Calculated properties

PBEsol + SOC gives Hf6CoBi2 intermetallic (P-62m, No. 189) a Fermi-surface rms of the electron group velocity of 0.37 ×10⁶ m/s, an ω_log of 10 meV, a coupling-weighted RMS phonon energy of 14 meV, a λ⟨ω²⟩ of 83 meV², a phonon energy at 50% of the integrated e-ph coupling strength λ of 9.2 meV and a highest phonon energy ħω_max of 27 meV.
r²SCAN predicts that Sc2MgGa2 intermetallic (P4/mbm, No. 127) has a Fermi-surface rms of the electron group velocity of 0.38 ×10⁶ m/s, an ω_log of 18 meV, a coupling-weighted RMS phonon energy of 20 meV, a λ⟨ω²⟩ of 160 meV², a phonon energy at 50% of the integrated e-ph coupling strength λ of 18 meV and a highest phonon energy ħω_max of 34 meV.
r²SCAN predicts that Y2Ru intermetallic (I4/mcm, No. 140) has a Fermi-surface rms of the electron group velocity of 0.43 ×10⁶ m/s, an ω_log of 10 meV, a coupling-weighted RMS phonon energy of 12 meV, a λ⟨ω²⟩ of 57 meV², a phonon energy at 50% of the integrated e-ph coupling strength λ of 11 meV and a highest phonon energy ħω_max of 24 meV.
PBEsol + SOC predicts that HfTe3 (P21/m) has a Fermi-surface rms of the electron group velocity of 0.69 ×10⁶ m/s, an ω_log of 10 meV, a coupling-weighted RMS phonon energy of 12 meV, a λ⟨ω²⟩ of 60 meV², a phonon energy at 50% of the integrated e-ph coupling strength λ of 11 meV and a highest phonon energy ħω_max of 23 meV.
r²SCAN gives ThAu2 intermetallic (P6/mmm, No. 191) a Fermi-surface rms of the electron group velocity of 0.60 ×10⁶ m/s, an ω_log of 7.7 meV, a coupling-weighted RMS phonon energy of 9.1 meV, a λ⟨ω²⟩ of 32 meV², a phonon energy at 50% of the integrated e-ph coupling strength λ of 8.8 meV and a highest phonon energy ħω_max of 19 meV.
PBEsol + SOC gives Li3Pb (Fm-3m) a Fermi-surface rms of the electron group velocity of 0.71 ×10⁶ m/s, an ω_log of 12 meV, a coupling-weighted RMS phonon energy of 23 meV, a λ⟨ω²⟩ of 250 meV², a phonon energy at 50% of the integrated e-ph coupling strength λ of 7.7 meV and a highest phonon energy ħω_max of 45 meV.
r²SCAN gives IrAuSn2 intermetallic (P-3m1, No. 164) a Fermi-surface rms of the electron group velocity of 0.95 ×10⁶ m/s, an ω_log of 9.1 meV, a coupling-weighted RMS phonon energy of 11 meV, a λ⟨ω²⟩ of 64 meV², a phonon energy at 50% of the integrated e-ph coupling strength λ of 8.1 meV and a highest phonon energy ħω_max of 24 meV.
r²SCAN gives CuAuSn (I4/mmm) a Fermi-surface rms of the electron group velocity of 1.14 ×10⁶ m/s, an ω_log of 7.5 meV, a coupling-weighted RMS phonon energy of 10 meV, a λ⟨ω²⟩ of 48 meV², a phonon energy at 50% of the integrated e-ph coupling strength λ of 6.9 meV and a highest phonon energy ħω_max of 24 meV.
r²SCAN gives B2 ScAg (Pm-3m) a Fermi-surface rms of the electron group velocity of 0.57 ×10⁶ m/s, an ω_log of 9.9 meV, a coupling-weighted RMS phonon energy of 14 meV, a λ⟨ω²⟩ of 84 meV², a phonon energy at 50% of the integrated e-ph coupling strength λ of 7.9 meV and a highest phonon energy ħω_max of 28 meV.
r²SCAN predicts that padmaite (BiPdSe) has a Fermi-surface rms of the electron group velocity of 0.38 ×10⁶ m/s, an ω_log of 12 meV, a coupling-weighted RMS phonon energy of 15 meV, a λ⟨ω²⟩ of 86 meV², a phonon energy at 50% of the integrated e-ph coupling strength λ of 14 meV and a highest phonon energy ħω_max of 21 meV.
r²SCAN predicts that MgZr4Rh (P4/mmm) has a Fermi-surface rms of the electron group velocity of 0.39 ×10⁶ m/s, an ω_log of 12 meV, a coupling-weighted RMS phonon energy of 16 meV, a λ⟨ω²⟩ of 120 meV², a phonon energy at 50% of the integrated e-ph coupling strength λ of 13 meV and a highest phonon energy ħω_max of 31 meV.
PBEsol + SOC predicts that TaW (P21/m) has a Fermi-surface rms of the electron group velocity of 0.66 ×10⁶ m/s, an ω_log of 16 meV, a coupling-weighted RMS phonon energy of 18 meV, a λ⟨ω²⟩ of 120 meV², a phonon energy at 50% of the integrated e-ph coupling strength λ of 18 meV and a highest phonon energy ħω_max of 26 meV.
PBEsol + SOC predicts that BaAu5 intermetallic (P6/mmm, No. 191) has a Fermi-surface rms of the electron group velocity of 0.60 ×10⁶ m/s, an ω_log of 7.4 meV, a coupling-weighted RMS phonon energy of 8.9 meV, a λ⟨ω²⟩ of 37 meV², a phonon energy at 50% of the integrated e-ph coupling strength λ of 6.8 meV and a highest phonon energy ħω_max of 22 meV.
PBEsol + SOC predicts that A15 W3Si (Pm-3n, No. 223) has a Fermi-surface rms of the electron group velocity of 0.67 ×10⁶ m/s, an ω_log of 18 meV, a coupling-weighted RMS phonon energy of 20 meV, a λ⟨ω²⟩ of 190 meV², a phonon energy at 50% of the integrated e-ph coupling strength λ of 16 meV and a highest phonon energy ħω_max of 41 meV.
PBEsol + SOC gives Hf3AlN (hafnium aluminum nitride) (Cmcm, No. 63) a Fermi-surface rms of the electron group velocity of 0.43 ×10⁶ m/s, an ω_log of 18 meV, a coupling-weighted RMS phonon energy of 27 meV, a λ⟨ω²⟩ of 250 meV², a phonon energy at 50% of the integrated e-ph coupling strength λ of 15 meV and a highest phonon energy ħω_max of 68 meV.
PBEsol + SOC predicts that ScOsGe (scandium osmium germanide) (P-62m, No. 189) has a Fermi-surface rms of the electron group velocity of 0.34 ×10⁶ m/s, an ω_log of 17 meV, a coupling-weighted RMS phonon energy of 21 meV, a λ⟨ω²⟩ of 160 meV², a phonon energy at 50% of the integrated e-ph coupling strength λ of 16 meV and a highest phonon energy ħω_max of 42 meV.
r²SCAN gives LaRu2GeN (Cmcm, No. 63) a Fermi-surface rms of the electron group velocity of 0.40 ×10⁶ m/s, an ω_log of 21 meV, a coupling-weighted RMS phonon energy of 30 meV, a λ⟨ω²⟩ of 350 meV², a phonon energy at 50% of the integrated e-ph coupling strength λ of 18 meV and a highest phonon energy ħω_max of 98 meV.
r²SCAN gives Sr2PdAu3Al4 intermetallic (P-4m2, No. 115) a Fermi-surface rms of the electron group velocity of 0.65 ×10⁶ m/s, an ω_log of 10 meV, a coupling-weighted RMS phonon energy of 17 meV, a λ⟨ω²⟩ of 140 meV², a phonon energy at 50% of the integrated e-ph coupling strength λ of 8.9 meV and a highest phonon energy ħω_max of 36 meV.
PBEsol + SOC predicts that ullmannite-type PdSbS has a Fermi-surface rms of the electron group velocity of 0.32 ×10⁶ m/s, an ω_log of 18 meV, a coupling-weighted RMS phonon energy of 23 meV, a λ⟨ω²⟩ of 200 meV², a phonon energy at 50% of the integrated e-ph coupling strength λ of 20 meV and a highest phonon energy ħω_max of 35 meV.
r²SCAN predicts that Hf2GaSb3 (hafnium gallium antimonide) (P-4m2, No. 115) has a Fermi-surface rms of the electron group velocity of 0.66 ×10⁶ m/s, an ω_log of 13 meV, a coupling-weighted RMS phonon energy of 15 meV, a λ⟨ω²⟩ of 91 meV², a phonon energy at 50% of the integrated e-ph coupling strength λ of 13 meV and a highest phonon energy ħω_max of 26 meV.
r²SCAN gives Y2AgAu3Al4 (P-4m2) a Fermi-surface rms of the electron group velocity of 0.72 ×10⁶ m/s, an ω_log of 13 meV, a coupling-weighted RMS phonon energy of 19 meV, a λ⟨ω²⟩ of 140 meV², a phonon energy at 50% of the integrated e-ph coupling strength λ of 12 meV and a highest phonon energy ħω_max of 43 meV.
r²SCAN predicts that Nd4MgIr intermetallic (F-43m, No. 216) has a Fermi-surface rms of the electron group velocity of 0.20 ×10⁶ m/s, an ω_log of 8.1 meV, a coupling-weighted RMS phonon energy of 10 meV, a λ⟨ω²⟩ of 54 meV², a phonon energy at 50% of the integrated e-ph coupling strength λ of 8.0 meV and a highest phonon energy ħω_max of 31 meV.
r²SCAN predicts that Nd5Sb3 (P63/mcm) has a Fermi-surface rms of the electron group velocity of 0.32 ×10⁶ m/s, an ω_log of 11 meV, a coupling-weighted RMS phonon energy of 12 meV, a λ⟨ω²⟩ of 60 meV², a phonon energy at 50% of the integrated e-ph coupling strength λ of 10 meV and a highest phonon energy ħω_max of 20 meV.
r²SCAN gives Zr10Ge6C (P-31m, No. 162) a Fermi-surface rms of the electron group velocity of 0.30 ×10⁶ m/s, an ω_log of 17 meV, a coupling-weighted RMS phonon energy of 20 meV, a λ⟨ω²⟩ of 150 meV², a phonon energy at 50% of the integrated e-ph coupling strength λ of 16 meV and a highest phonon energy ħω_max of 60 meV.
r²SCAN predicts that CaAuSn intermetallic (Imm2, No. 44) has a Fermi-surface rms of the electron group velocity of 0.55 ×10⁶ m/s, an ω_log of 9.9 meV, a coupling-weighted RMS phonon energy of 13 meV, a λ⟨ω²⟩ of 69 meV², a phonon energy at 50% of the integrated e-ph coupling strength λ of 10 meV and a highest phonon energy ħω_max of 26 meV.
r²SCAN gives SnTa3S6 (tin tantalum sulfide) (P6_3/mcm, No. 193) a Fermi-surface rms of the electron group velocity of 0.43 ×10⁶ m/s, an ω_log of 16 meV, a coupling-weighted RMS phonon energy of 21 meV, a λ⟨ω²⟩ of 160 meV², a phonon energy at 50% of the integrated e-ph coupling strength λ of 14 meV and a highest phonon energy ħω_max of 47 meV.
r²SCAN predicts that Ca4Ir7Sb6 (calcium iridium antimonide) (Im-3m, No. 229) has a Fermi-surface rms of the electron group velocity of 0.26 ×10⁶ m/s, an ω_log of 13 meV, a coupling-weighted RMS phonon energy of 15 meV, a λ⟨ω²⟩ of 89 meV², a phonon energy at 50% of the integrated e-ph coupling strength λ of 12 meV and a highest phonon energy ħω_max of 31 meV.
r²SCAN predicts that Li2AgPb intermetallic (F-43m, No. 216) has a Fermi-surface rms of the electron group velocity of 1.06 ×10⁶ m/s, an ω_log of 9.0 meV, a coupling-weighted RMS phonon energy of 17 meV, a λ⟨ω²⟩ of 140 meV², a phonon energy at 50% of the integrated e-ph coupling strength λ of 7.5 meV and a highest phonon energy ħω_max of 40 meV.
r²SCAN gives zeta′-Au5Sn a Fermi-surface rms of the electron group velocity of 1.07 ×10⁶ m/s, an ω_log of 5.8 meV, a coupling-weighted RMS phonon energy of 7.7 meV, a λ⟨ω²⟩ of 34 meV², a phonon energy at 50% of the integrated e-ph coupling strength λ of 5.7 meV and a highest phonon energy ħω_max of 16 meV.
PBEsol + SOC predicts that LaPtGa6 (P4/mmm) has a Fermi-surface rms of the electron group velocity of 0.66 ×10⁶ m/s, an ω_log of 11 meV, a coupling-weighted RMS phonon energy of 15 meV, a λ⟨ω²⟩ of 100 meV², a phonon energy at 50% of the integrated e-ph coupling strength λ of 11 meV and a highest phonon energy ħω_max of 34 meV.
PBEsol + SOC predicts that Ca4PtGa3 (Pmm2) has a Fermi-surface rms of the electron group velocity of 0.41 ×10⁶ m/s, an ω_log of 10 meV, a coupling-weighted RMS phonon energy of 14 meV, a λ⟨ω²⟩ of 74 meV², a phonon energy at 50% of the integrated e-ph coupling strength λ of 10 meV and a highest phonon energy ħω_max of 28 meV.
r²SCAN predicts that Sc6SiS5 (C2/m) has a Fermi-surface rms of the electron group velocity of 0.58 ×10⁶ m/s, an ω_log of 23 meV, a coupling-weighted RMS phonon energy of 26 meV, a λ⟨ω²⟩ of 260 meV², a phonon energy at 50% of the integrated e-ph coupling strength λ of 22 meV and a highest phonon energy ħω_max of 48 meV.